compound, case, method, remark, result
M-phase (P21/c) HfO2 (001) film with 5 layers of metal ions and vacuum on both sides, adsorbate-free, r2SCAN+rVV10, the same calculation in HSE06 missed its lab check; the k-mesh can miss a band edge, average bulk-referenced IP of the two surfaces 7.78 eV
a free-standing (100) film of 12 cation layers cut from monoclinic (P21/c) Hf0.5Zr0.5O2, "Hf and Zr in alternate planes, bare", r2SCAN+rVV10, the same calculation in HSE06 missed its lab check; the k-mesh can miss a band edge, average bulk-referenced IP of the two surfaces 7.81 eV
a free-standing (101) film of 3 cation layers cut from tetragonal (P42/nmc) ZrO2, "indexed on a 3.6 × 3.6 × 5.2 Å cell, with 4 H2O taken up on each face per 45 Å² cell", one-shot HSE06 on r2SCAN+rVV10 orbitals and geometries, this method missed its lab check; sensitive to the arrangement of H; the k-mesh can miss a band edge, average bulk-referenced IP of the two surfaces 6.63 eV
isolated Al2O3(100) slab of 6 cation layers built from the θ phase (C2/m), "3 H2O adsorbed per side per 33 Å², (2×1) surface unit cell, indices of the 11.8 × 2.9 × 5.6 Å bulk cell", r2SCAN+rVV10, not checked against measurements; some molecules are loosely bound and turn easily; sensitive to the arrangement of H; the k-mesh can miss a band edge, average ionization potential of the two surfaces 5.54 eV; mean electron affinity of the two faces 1.12 eV; theoretical band gap (counting any surface states) 4.41 eV
a free-standing (110) film of 9 cation layers cut from rock salt (Fm-3m) AlN, bare, one-shot HSE06 on r2SCAN+rVV10 orbitals and geometries, not checked against measurements; the k-mesh can miss a band edge, average ionization potential of the two surfaces 5.38 eV; mean electron affinity of the two faces 2.99 eV; theoretical band gap (counting any surface states) 2.39 eV
a free-standing (100) film of 6 cation layers cut from β (C2/m) Ga2O3, "indexed on a 12.2 × 3.0 × 5.8 Å cell, 2×1 cell, with 2 HF taken up on each face per 35 Å² cell", r2SCAN+rVV10, not checked against measurements; sensitive to the arrangement of H; the k-mesh can miss a band edge, average ionization potential of the two surfaces 7.61 eV; mean electron affinity of the two faces 4.50 eV; theoretical band gap (counting any surface states) 3.11 eV
isolated slab of 5 cation layers cleaved from bulk rutile GeO2 (P42/mnm) along the (101) plane, adsorbate-free, r2SCAN+rVV10, not checked against measurements; the k-mesh can miss a band edge, average ionization potential of the two surfaces 7.78 eV; mean electron affinity of the two faces 5.62 eV; theoretical band gap (counting any surface states) 2.16 eV
unsupported 6-cation-layer (001) slab cleaved from ferroelectric o-Hf0.5Zr0.5O2 (Pca21), "polar axis c, Hf and Zr in alternate planes, 1×2 cell, with 2 × (OH⁻ added on the positive face and H⁺ added on the negative face), doped with 2 Gd for Hf and 1 O vacancy per 53 Å² cell, dopants in the middle layers", r2SCAN+rVV10, not checked against measurements; the doped film is only metastable; sensitive to the arrangement of H; the k-mesh can miss a band edge; 4f levels left out, ionization potential E_vac − E_VBM at the positively polarized surface 6.84 eV; IE of the P⁻ face 5.67 eV; electron affinity χ of the positively poled surface 2.83 eV; electron affinity (negative polarization face) 1.67 eV; theoretical band gap (counting any surface states) 4.00 eV
"free-standing TiO2(001) (α-PbO2-type parent phase, Pbcn, No. 60, thickness of 6 cation layers)", "bare slab, Miller indices for a 4.5 × 5.5 × 4.9 Å cell", r2SCAN+rVV10, the same calculation in HSE06 missed its lab check; the k-mesh can miss a band edge, average bulk-referenced IP of the two surfaces 7.44 eV
a free-standing (11-20) film of 10 cation layers cut from wurtzite (P63mc) ZnO, with 3 HF taken up on each face per 29 Å² cell, r2SCAN+rVV10, not checked against measurements; sensitive to the arrangement of H; the k-mesh can miss a band edge, average ionization potential of the two surfaces 6.90 eV; mean electron affinity of the two faces 5.29 eV; theoretical band gap (counting any surface states) 1.61 eV